DFT results

BaMgTl2Cl6 [#148], at the lattice parameters of SrMgTl2Cl6
functional: DSH
calculated bandgap energy: 6.38 eV

Sr2Li2HfSe5 [C2/m], -1.5% biaxial strain in the (001) plane
functional: DFT-PBEsol
calculated bandgap energy: 0.47 eV

Cu2HOCl [#99]
functional: r2SCAN+D3(BJ)
calculated bandgap energy: 0.46 eV

ordered K0.5Rb1.5Se0.5Te0.5 [#160]
functional: WC
calculated bandgap energy: 1.76 eV

Ag2CdSiSeTe3 [#8]
functional: r2SCAN+rVV10+SOC
calculated bandgap energy: 0.57 eV

Li2GaVO4 [I-4]
functional: LDA+U
calculated bandgap energy: 1.67 eV

TiRhCuGa [#216], under biaxial strain of -2.4% in the (111) plane
functional: rMS-RPBEl
calculated bandgap energy: 0.00 eV

Sr3MgN [#221]
functional: HSE12+SOC
calculated bandgap energy: 0.00 eV

Ba2AgCu [R3m], -3% biaxial strain in the (11-20) plane, other dimensions held
functional: HISS
calculated bandgap energy: 0.00 eV

AgSnSb [#216], uniaxial [001] strain of +2.25%
functional: hybrid DFT (HSE06)
calculated bandgap energy: 0.00 eV

RuPdInGa [Pmmm]
functional: DFT-PBEsol
calculated bandgap energy: 0.00 eV

FeNi4 [#71], under biaxial strain of +3% in the (100) plane
functional: AM05
calculated bandgap energy: 0.00 eV